bare Co(0001), surface Co atom (bonded to H and 9 Co; level with the adsorbate-free surface's top heavy atom; one of 2 alike) beside the adsorbed product of the step OMe* → H2C=O* + H* (earlier: OMe is adsorbed alone), coverage 1.19 per nm² / r2SCAN ΔSCF on r2SCAN+rVV10 geometries (remark: the product may have lower forms; about the mean of a spin-split line) / ΔE_B(Co 2p3/2) relative to the substrate line -0.09 eV / ΔBE_initial(Co 2p3/2) vs. substrate peak -0.08 eV / final-state component of the Co 2p3/2 CLS (referenced to the substrate line) -0.01 eV